Task: estimate the r2SCAN meta-GGA result for Nb14RhSn (#65).
Answer: states at Fermi level with spin-orbit coupling 0.93 per eV per atom

Q: What does r2SCAN meta-GGA give for Ni2AuSn (#225)?
A: The states at Fermi level with spin-orbit coupling is 0.50 per eV per atom.

Q: What does r2SCAN meta-GGA give for Ba2Rh3IrSb4 (#115)?
A: The states at Fermi level with spin-orbit coupling is 0.61 per eV per atom.

Task: estimate the r2SCAN meta-GGA result for Ag2SbS3 (#71).
Answer: states at Fermi level with spin-orbit coupling 0.38 per eV per atom

Q: What does r2SCAN meta-GGA give for Ir2ZrSi (Cmcm)?
A: The states at Fermi level with spin-orbit coupling is 0.57 per eV per atom and the cohesive energy with spin-orbit coupling is 6.75 eV/atom.

Q: What does r2SCAN meta-GGA give for Ga5Sn (#65)?
A: The states at Fermi level with spin-orbit coupling is 0.35 per eV per atom.

Q: What does r2SCAN meta-GGA give for Ta3Nb (#63)?
A: The states at Fermi level with spin-orbit coupling is 1.34 per eV per atom and the cohesive energy with spin-orbit coupling is 7.23 eV/atom.

Task: estimate the r2SCAN meta-GGA result for CaRuIrGa2 (#129).
Answer: states at Fermi level with spin-orbit coupling 0.46 per eV per atom

Task: estimate the r²SCAN+rVV10 result for La6IrP2Se3 (#12).
Answer: states at Fermi level with spin-orbit coupling 0.46 per eV per atom

Task: estimate the r2SCAN meta-GGA result for Sc2Sb (#129).
Answer: states at Fermi level with spin-orbit coupling 0.62 per eV per atom

Task: estimate the r2SCAN meta-GGA result for YHf2Rh3 (#123).
Answer: states at Fermi level with spin-orbit coupling 0.76 per eV per atom and cohesive energy with spin-orbit coupling 6.23 eV/atom

Q: What does r2SCAN meta-GGA give for Sr4ZnSn8 (Pmm2)?
A: The states at Fermi level with spin-orbit coupling is 0.42 per eV per atom.

Q: What does r2SCAN meta-GGA give for Pd4Ag4Au5 (#87)?
A: The states at Fermi level with spin-orbit coupling is 0.30 per eV per atom.

Q: What does r2SCAN meta-GGA give for Pa3PuO8 (#221)?
A: The states at Fermi level with spin-orbit coupling is 0.59 per eV per atom.

Task: estimate the r2SCAN meta-GGA result for La2PdPt3Si4 (#115).
Answer: states at Fermi level with spin-orbit coupling 0.49 per eV per atom

Q: What does r2SCAN meta-GGA give for Hf2Co2Ga (P4/mbm)?
A: The states at Fermi level with spin-orbit coupling is 0.70 per eV per atom.

Q: What does r2SCAN meta-GGA give for β-Ti3Au (Pm-3n)?
A: The states at Fermi level with spin-orbit coupling is 0.85 per eV per atom.

Q: What does r2SCAN meta-GGA give for Hf2TaB6 (P6/mmm)?
A: The states at Fermi level with spin-orbit coupling is 0.20 per eV per atom and the cohesive energy with spin-orbit coupling is 7.25 eV/atom.

Q: What does r2SCAN meta-GGA give for PtTi3Se6 (#148)?
A: The states at Fermi level with spin-orbit coupling is 0.34 per eV per atom.

Task: estimate the r2SCAN meta-GGA result for HfCoAl4 (#51).
Answer: states at Fermi level with spin-orbit coupling 0.58 per eV per atom and cohesive energy with spin-orbit coupling 4.52 eV/atom

Task: estimate the r2SCAN meta-GGA result for Ba2Au4Zn3Ga (#115).
Answer: states at Fermi level with spin-orbit coupling 0.42 per eV per atom

Task: estimate the r2SCAN meta-GGA result for HfFe4Sb (#216).
Answer: states at Fermi level with spin-orbit coupling 0.22 per eV per atom

Q: What does r2SCAN meta-GGA give for SrPt2P2 (#129)?
A: The states at Fermi level with spin-orbit coupling is 0.61 per eV per atom.

Task: estimate the r2SCAN meta-GGA result for Ba8Sn2P (#12).
Answer: states at Fermi level with spin-orbit coupling 0.39 per eV per atom